Calculated properties

crystal, space group, theory, compression modulus [GPa]
Zr₃O₃N₂, "C2/c, #15", r2SCAN, 169
Lu2SCl4, P-1, r2SCAN, 13